DFT results

When IrNiGe2 (110) [Pmc2_1] (9.1 Å thick layer) is calculated with LDA (VWN) (remark: doubtful: it includes the strain energy of another functional's geometry), the surface energy per unit area is 1.63 J/m^2. We ran DFT (r2SCAN) on InGaWO6 [P-42_1m] and found that its unit-cell parameter a is 4.690 Å and its cell parameter along the c axis is 9.255 Å. We ran DFT (PBEsol) on KIBr [C2/m] and found that its me* is 0.70 mₑ. We ran rVV10 on Te on the S site (Te_S) (next to 2 Mo and 1 V) in ZrMo2VS8 [Pmm2] (1 in every 16 substituted) and found that its density of electronic states g(E) within roughly 0.4 eV on either side of the Fermi level is 0.593 states/eV per atom. When a neutral Co vacancy defect (Vac_Co) in Rh4Co [I4/m] (30-atom supercell) is calculated with hybrid DFT (HSE06), the density of electronic states g(E) within roughly 0.4 eV on either side of the Fermi level is 0.710 states/eV per atom, the spin polarization around the Fermi energy is 2.85 %, the net spin magnetization integrated over the cell is 18.81 μB and the max. atomic spin moment ms is 2.489 μB. When La2Cu2Ga (100) [Immm] (4.3 Å thick layer) is calculated with DFT (PBEsol), the density of electronic states g(E) within roughly 0.2 eV on either side of the Fermi level is 1.132 states/eV per atom. When Cu on the Co site (Cu_Co) (site 5 of 6) in Co6PdNi [P3m1] (doped with 16.7% copper) is calculated with PBEsol+DMFT, the largest long-lived d-shell local moment in the paramagnetic state is 1.276 μB and the highest instantaneous on-site magnetic moment of the d electrons is 1.775 μB. When the (100) surface of In4PAs3 [Pmn21] (4.3 Å film) is calculated with DFT (PBEsol), the valence band maximum below the vacuum level is 5.16 eV.